When an In atom (bonded to 6 O; 3.88 Å from the defect) at an O vacancy (charge +2; the missing O was bonded to 2 Ga and 1 Zn; nearest metals Zn at 1.9 Å, Ga at 2.1 Å, Ga at 2.7 Å, In at 3.6 Å and Ga at 3.8 Å) in amorphous InGaZnO4 (a-InGaZnO4) is calculated with LAK on r²SCAN geometries (remark: such values missed their lab check, which had only other elements; a learned potential made the glass; includes a lasting rearrangement of the glass), the ¹¹⁵In C_Q is 225 MHz.